DFT results

diamond cubic silicon in Fd-3m, aluminum-cobalt pair (Al_Si–Co_i), charge state 0, C_3v symmetry by HSE06 at r²SCAN's lattice (remark: further local modes may be missing) → Al–Si separation averaged over 4 neighbours of the defect's aluminum atom (64-site supercell) 2.441 Å